tetragonal ScPtAu₈ (P4/m, tetragonal) / DFT (r2SCAN) / B_0 158 GPa
monoclinic Zn₈Ge₃SiO₁₆ (P2, monoclinic) / DFT (r2SCAN) / B_0 191 GPa
trigonal MnCrHfO₇ (P-3, trigonal) / DFT (r2SCAN) / B_0 42 GPa
trigonal Ba₃PS (P3m1, trigonal) / r²SCAN+rVV10 / B_0 17 GPa
trigonal Mg₃AsP (P3m1, trigonal) / r²SCAN+rVV10 / B_0 63 GPa
Zr10C5As6 (R-3m) / DFT (r2SCAN) / B_0 160 GPa
orthorhombic BaZr₁₂C₉O₆ (Cmcm, orthorhombic) / DFT (r2SCAN) / B_0 139 GPa
orthorhombic LiY₄AlSi₂ (Pmm2, orthorhombic) / DFT (r2SCAN) / B_0 65 GPa
rhombohedral Ir₂Pt₃ (R-3m, rhombohedral) / DFT (r2SCAN) / B_0 306 GPa
rhombohedral Ti₂Be₂C₃ (R-3m, rhombohedral) / DFT (r2SCAN) / B_0 242 GPa
rhombohedral Na₂Sr₄Zn₅Si₅ (R3m, rhombohedral) / r²SCAN+rVV10 / B_0 44 GPa
Ba2Pt3O8 (C2/m) / DFT (r2SCAN) / B_0 116 GPa